Calculated properties

## a-InGaZnO (In:Ga:Zn = 1:1:2), O atom (bonded to 2 In and 2 Zn at 1.96 to 2.54 Å), defect-free, quenched sample 7
LAK on r2SCAN geometries results
remark: such values missed their lab check; a learned potential made the glass
C_Q(¹⁷O): 1.90 MHz

## non-crystalline InGaZnO4 formed by cooling at 3 kelvin per picosecond, O atom (bonded to 1 In and 2 Ga; 2.71 Å from the defect) at an O vacancy holding one H (charge -1; as H on metal; the missing O was bonded to 2 In and 1 Zn; nearest metals In at 1.8 Å, In at 1.9 Å, Zn at 2.2 Å, Ga at 3.3 Å and Zn at 3.5 Å)
LAK on r2SCAN geometries results
remark: such values missed their lab check; a learned potential made the glass; it may ionize in a larger cell; metals trap two of the electrons, and in HSE06 such forms are almost never as stable as charge +1
C_Q(¹⁷O): 5.27 MHz

## a-InGaZnO (In:Ga:Zn = 4:1:1), O atom (bonded to 1 In, 1 Ga and 1 Zn at 1.82 to 2.11 Å), defect-free, quenched sample 5
r2SCAN with semicore states results
remark: such values missed their lab check; a learned potential made the glass
C_Q(¹⁷O): 4.80 MHz

## amorphous indium-gallium oxide (1:5 In:Ga), O atom (bonded to 3 Ga; 3.72 Å from the defect) at interstitial H (charge -1; as H on metal; nearest metals Ga at 1.6 Å, Ga at 1.7 Å, Ga at 2.7 Å, Ga at 3.1 Å and Ga at 3.1 Å)
HSE06 on r2SCAN geometries results
remark: such values missed their lab check; a learned potential made the glass; usually not the lowest form at this charge
C_Q(¹⁷O): 6.31 MHz

## a-InGaZnO (In:Ga:Zn = 1:1:4), O atom (bonded to 1 In and 3 Zn at 1.97 to 2.26 Å), defect-free, quenched sample 5
LAK on r2SCAN geometries results
remark: such values missed their lab check; a learned potential made the glass
C_Q(¹⁷O): 2.49 MHz

## a-InGaZnO (In:Ga:Zn = 1:4:1), O atom (bonded to 2 Ga and 1 Zn; 3.05 Å from the defect) at an O vacancy (charge +2; the missing O was bonded to 2 Ga and 1 Zn; nearest metals Ga at 2.1 Å, Ga at 2.4 Å, Ga at 2.8 Å, Ga at 3.0 Å and Zn at 3.2 Å)
r²SCAN results
remark: such values missed their lab check; a learned potential made the glass
C_Q(¹⁷O): 5.84 MHz
quadrupole asymmetry parameter η: 0.71

## amorphous indium-gallium oxide (1:2 In:Ga), O atom (bonded to 1 In and 2 Ga at 1.84 to 2.15 Å) (the higher in coupling of 2 such), defect-free, quenched sample 7
r2SCAN with semicore states results
remark: such values missed their lab check; a learned potential made the glass
C_Q(¹⁷O): 6.01 MHz

## amorphous Ga-Zn oxide (Ga:Zn = 1:2), O atom (bonded to 2 Ga and 1 Zn; 2.80 Å from the defect) at an O vacancy (charge 0; the missing O was bonded to 3 Ga and 1 Zn; nearest metals Ga at 1.6 Å, Ga at 1.7 Å, Ga at 2.1 Å, Zn at 2.4 Å and Ga at 3.1 Å)
HSE06 on r2SCAN geometries results
remark: such values missed their lab check; a learned potential made the glass
C_Q(¹⁷O): 5.05 MHz